BaI2 (Pnma): theory against experiment

Formation energy: calculated: r2SCAN+rVV10 -2.057 eV/atom; DFT-LDA -2.202 eV/atom; PET-OMAD-S (machine-learned potential) -1.95 eV/atom | expt.: -602 kJ/mol, or -2.08 eV/atom (formation enthalpy, 298 K); -605 kJ/mol, or -2.09 eV/atom (formation enthalpy, 298 K)